r2SCAN+rVV10 gives Sr3AlP3 (strontium aluminum phosphide) in Cmce a zz component of the Al electric-field-gradient tensor in its principal axis system of 0.71 ×10²¹ V/m², an Al quadrupolar asymmetry parameter η_Q of 0.90, a magnitude of the Al quadrupole coupling constant of 2.50 MHz and a highest nuclear quadrupole resonance frequency of aluminum of 0.672 MHz. r2SCAN gives FeCoZn2 in P4mm an elastic constant C11 of 187 GPa, an elastic constant C12 of 124 GPa, an elastic constant C13 of 104 GPa, an elastic constant C33 of 168 GPa, an elastic constant C44 of 96.7 GPa and an elastic constant C66 of 118 GPa.